Compound, Space group, Case, Functional, Result
ZnBe₄S₅, Cm, "temperature: 300, bands: hse06, carriers: holes, doping: 19", phonons at Γ and the response to a field (r2SCAN), static dielectric constant ε_s (AMSET input) 7.5; effective polar optical phonon energy 62 meV
PbGeO₃, R3̄, -, DFT (r2SCAN), smallest principal effective mass of holes 0.93 m₀; highest hole effective mass in any crystal direction 1.45 m₀; energy separation to the next band at the valence band maximum 0.90 eV; smallest vertical gap to the next band up among states near the conduction band edge 0.76 eV; minimum energy spacing between the highest and second-highest valence bands near the band edge 0.73 eV
CdGeO₃ ilmenite, -, -, rev-vdW-DF2, ΔE_f -1.56 eV per atom
ScAuSi, P-6m2, -, DFT (r2SCAN), volumetric mass density 8.46 g/cm^3; energy relative to competing phases -58 meV/atom; E_coh per atom 4.84 eV per atom; electronic DOS g(E_F) 0.12 per eV per atom
La₆TeO₁₂, R3̄, -, DFT (r2SCAN), ΔE_f -3.27 eV per atom
K₂MgBr₂Cl₂, I4/mmm, -, hybrid DFT (HSE06), calculated energy gap 5.73 eV
K2Ni3S4, Fddd, -, DFT (r2SCAN), "isotope-pure κ_ph at T = 300 K, averaged over directions (BTE, r2SCAN) 2.24 W m⁻¹ K⁻¹; Γ_4ph/Γ_total of heat-carrying phonons at 300 K (r2SCAN, BTE) 18 %"
PtBr₂F₂, Cmmm, -, hybrid DFT (HSE06), calculated energy gap 1.46 eV
hexagonal LiCdBO₃, -, -, hybrid DFT (HSE06), calculated lowest direct bandgap 4.26 eV
MnMoN2, R3m, -, DFT (r2SCAN), maximum local moment m_max 3.83 Bohr magnetons; magnetization 0.00 T; min(E_non-FM) − E_FM -235 meV per magnetic atom
Li₅Zn₄, P3̄m1, -, isotropic Eliashberg theory in PBEsol, superconducting T_c within the isotropic approximation to Eliashberg theory 0.6 K
LiMgRh, F4̄3m, -, r2SCAN+rVV10, magnetization M 0.00 μB per atom
KNb(BO₃)₂, R3̄, -, optB86b-vdW, ΔE_f -2.62 eV per atom
CaBe2(BO3)2, P-1, -, DFT (r2SCAN), ΔE_f -2.91 eV per atom
LaCd₂, P6/mmm, -, linear response in r2SCAN, dimensionless e-ph coupling constant 0.91
CdIBr, C2/m, -, hybrid DFT (HSE06), calculated lowest direct bandgap 3.44 eV